First-principles data

O_ads on Pt(111) covered with one monolayer of V (strain = +4%) was studied in r2SCAN (our DFT code, free layers: 2, layers: 4, spin orbit: False), where its O chemisorption energy at 1/4 ML equals -6.11 eV and its work function change at 1/4 ML equals 0.11 eV.
Within PET-MAD (a learned potential), the Mo Σ5(210) GB with a vacancy at its large-volume site is found to have an E_seg per defect of -2.64 eV, an interfacial energy of the grain boundary of 1.95 J/m^2 and a grain-boundary free volume of 0.196 Å.
Al substituting for Si in plane 4 (site 6, 4 Si neighbors) at the a-Ti0.50Si0.50/Si interface, wide sample 6 was studied in a tunnelling model on r2SCAN (VASP, relaxed), where its log10(contact resistivity in ohm-cm²) equals -9.24.
the elimination of CF2 from (H3C)3Si-CF3 was studied in MP2 (Psi4), where its activation barrier equals 1.734 eV and its energy of reaction (ΔrE) equals 0.880 eV.
Within PET-MAD (a learned potential), a Σ3(112) grain boundary in W with P in hole 1 and Cl for its roomy atom, in a 2-fold cell is found to have an E_seg per defect of -1.08 eV and a grain-boundary free volume of 1.40 Å.
Within r2SCAN (our DFT code, relaxing), a Σ11(113) Cu GB with S inserted interstitially at position 3 is found to have an E_seg per defect of -0.24 eV, an interfacial energy of the grain boundary of -0.00213 J/m^2, a grain-boundary free volume of 1.66 Å and a specific resistance of 1.130 fΩ m².
Within LDA (VASP, on a learned potential's structure), a (11-22) GB in ruthenium decorated with S in void 1 and missing its tightly packed Ru atom is found to have an E_seg per defect of -1.62 eV and an interfacial energy of the grain boundary of 0.772 J/m^2.
Within PET-MAD (a learned potential, unrelaxed), a substitutional indium impurity at the amorphous-Hf0.50Si0.50-on-Si contact (sample 3, atomic plane 2, Si site 2, first shell of 1 Hf and 4 Si) is found to have an energy of segregation from the bulk of -0.73 eV.